hexagonal close-packed Sr by AM05 → S-wave velocity of the polycrystalline material 1.579 km/s, Debye temperature derived from elastic moduli 138.4 K; vs measured: Sr (Fm-3m): transverse speed of sound = 1.45 km/s; Sr (phase not stated): Debye temperature = 147 K (low temperature limit)